When a C atom (in C12H30HfN3; bonded to 3 H and C; one of 6 alike) of the adsorbed product of the step O-H* + Hf(NEt2)4 → O-Hf(NEt2)3* + HNEt2 on hydroxylated α-cristobalite SiO2(101) (single silanols, 4.9 OH/nm²) (at a coverage of 0.61/nm²) is calculated with r²SCAN ΔSCF on r²SCAN+rVV10 geometries (remark: not checked against measurements; the product may have lower forms), the core-level C 1s binding-energy shift (relative to C bonded to 3 H and C in gaseous Hf(NEt2)4) is -0.15 eV, the initial-state part of the C 1s shift (relative to C bonded to 3 H and C in gaseous Hf(NEt2)4) is 0.43 eV and the final-state (screening) part of the C 1s shift (relative to C bonded to 3 H and C in gaseous Hf(NEt2)4) is -0.58 eV.